ilmenite-type ZnSnO3 (space group R-3) was studied in PET-OMat-S (machine-learned potential), where its V/N equals 11.9 Å³ per atom.